DFT results

HSE predicts that AlP(110) on a ZnSiAs2(110) substrate (remark: not checked against measurements) has a valence offset (film less substrate) of -1.00 eV and a conduction offset (film less substrate) of -0.43 eV.

r2SCAN+rVV10 with HSE06 band edges predicts that Ba2OTe(001) on a Cu2ZnGeS4(001) substrate has a valence offset (film less substrate) of -0.40 eV and a conduction offset (film less substrate) of 0.36 eV.

r2SCAN+rVV10 with HSE06 band edges predicts that AlAs(100) on a Ba2NF(10-14) substrate has a valence offset (film less substrate) of 0.81 eV and a conduction offset (film less substrate) of 0.95 eV.

r2SCAN+rVV10 with HSE06 band edges gives rhombohedral Ga2O3(01-12) on an InGaN2(010) [wurtzite (10-10)] substrate a valence offset (film less substrate) of -2.15 eV and a conduction offset (film less substrate) of 0.89 eV.

r2SCAN+rVV10 gives InP(110) on a ZnSnP2(110) substrate (remark: not checked against measurements) a valence offset (film less substrate) of -0.07 eV and a conduction offset (film less substrate) of -0.31 eV.

r2SCAN+rVV10 with HSE06 band edges gives ScAl3N4(010) [wurtzite (11-20)] on a PtF4(110) substrate a valence offset (film less substrate) of -0.25 eV and a conduction offset (film less substrate) of 1.49 eV.

r2SCAN+rVV10 with HSE06 band edges predicts that MnO(100) on an InP(110) substrate has a valence offset (film less substrate) of 0.13 eV and a conduction offset (film less substrate) of 1.76 eV.

r2SCAN+rVV10 with HSE06 band edges gives P4mm BaTiO3(110) on I-42d CuInSe2(110) a valence offset (film less substrate) of -2.55 eV and a conduction offset (film less substrate) of -0.01 eV.